Crystal; Case; Theory; Remark; Result
a free-standing (110) film of 2 cation layers cut from non-polar orthorhombic (Pbcn) ZrO2; indexed on a 5.0 × 5.6 × 5.2 Å cell, bare, held to its symmetry; r²SCAN on r²SCAN+rVV10 geometries; "not checked against measurements; the Pbcn crystal isn't quite a minimum; keeps its phase only while its symmetry is held"; "surface energy (mean of both faces) 1.43 J/m²; energy relative to the bulk monoclinic (P21/c) phase 999.6 meV per cation; magnitude of the difference between its faces' vacuum levels 0.00 eV"
isolated slab with 5 metal-atom layers built from bulk P42/nmc Hf₀.₅Zr₀.₅O₂ in the (101) orientation; indices defined for lattice constants 3.6, 3.6, 5.2 Å, hafnium and zirconium occupying alternate planes, double-sided adsorption with 3 HCl per side in a 45 Å² cell; r²SCAN on r²SCAN+rVV10 geometries; "not checked against measurements; it may have no barrier to the lower form; only metastable"; "surface energy (mean of both faces, relative to the crystal and free HCl at 0 K) -0.13 J/m²; energy relative to the bulk monoclinic (P21/c) phase and free HCl at 0 K 78.0 meV per cation; energy change from the bare film (per HCl taken up, negative if favorable) -1.317 eV"